## clean (110) surface of molybdenum, surface Mo atom (bonded to H and 10 Mo, and to C of the adsorbate; level with the adsorbate-free surface's top heavy atom) beside intact adsorbed CH2, adsorbed at an areal density of 0.89/nm²
r²SCAN ΔSCF on r²SCAN+rVV10 geometries results
E$_B$(Mo 3d5/2) (E$_F$ = 0, calibrated to one experimental line): 227.88 eV
Mo 3d5/2 core-level shift with respect to the substrate line: -0.01 eV
initial-state part of BE(Mo 3d5/2) − BE(substrate Mo 3d5/2): 0.10 eV
ΔBE_final(Mo 3d5/2) vs. substrate peak: -0.11 eV